DFT results

## ordered In0.5GaAl0.5O3 [Cm, #8]
GGA-PBEsol results
theoretical density: 5.501 g cm⁻³
average nearest-neighbor distance: 1.874 Å
unit cell dimension a: 10.94 Å
cell parameter along the b axis: 3.271 Å
cell parameter along the c axis: 6.683 Å
conventional unit cell angle β: 107.7 deg

## ordered InP0.5As0.5 [P-4m2, #115], pressure: 1 GPa
GGA-PBEsol results
computed smallest direct gap: 0.172 eV

## Ba4Co2Sb2O9 [Fmmm, #69]
r²SCAN results
magnetic moment per atom: 0.29 μB/atom

## ordered Cd0.5Zn0.5Te [P-4m2, #115]
GW (G0W0 from PBE) results
computed E_gap: 1.39 eV

## B2S2Te [I4_1md, #109]
GGA-PBE results
atomic volume: 17.1 Å³ per atom

## NiAgCu4 [Cm]
PET-OMat-S (machine-learned potential) results
atomic volume: 12.6 Å³ per atom

## ordered Sn1.5Si1.5C [P3m1, #156], lattice fixed to that of Ge3Si3C2
GGA-PBEsol results
density of states within about 0.2 eV of the Fermi energy: 0.411 states/eV per atom

## SrTaTe3 [P6_3/mmc, #194]
GGA-PBE results
atomic volume: 32.1 Å³ per atom

## Li3InAs2Mo2O14 [P-1]
GGA-PBE results
formation energy per atom: -1.78 eV/atom

## Mg2SnSiN4 [C2]
SevenNet-l3i5 (machine-learned potential) results
remark: without LO-TO splitting
ω_max(Γ): 780 cm⁻¹

## Co3HgC [Pm-3m, #221]
MACE-MPA-0 (machine-learned potential) results
Voigt–Reuss–Hill shear modulus: 81.72 GPa
aggregate Young's modulus Y (VRH): 213.4 GPa
C11: 310.7 GPa
C12: 118.9 GPa
C44: 73.43 GPa

## Ti5Nb [Pmm2, #25]
r²SCAN results
remark: doubtful: it includes the strain energy of another functional's geometry
formation energy per atom: 0.03 eV/atom